(11-20)-cut slab of B4 (wurtzite, P63mc) GaN with 10 cationic layers and vacuum on both sides, 1 HF adsorbed on each surface per 29 Å² cell by r2SCAN+rVV10 (remark: not checked against measurements) => surface stress along the cell's 5.19 Å edge (positive if tensile) -0.36 N/m, surface stress perpendicular to the cell's 5.19 Å edge (positive if tensile) -1.09 N/m, magnitude of the shear surface stress along the cell's 5.19 Å edge 0.21 N/m